Simulation summary

| Compound | Symmetry | Functional | Refractive index at long wavelengths | Electronic permittivity | Refractive index at 589 nm | Birefringence at long wavelengths | Birefringence at 589 nm | Abbe number |
|---|---|---|---|---|---|---|---|---|
| UC10O2N2H10Cl4 | P-1, triclinic | r²SCAN+rVV10 shifted to the HSE06 gap | 1.83 | 3.36 | 1.89 | 0.297 | 0.347 | 18 |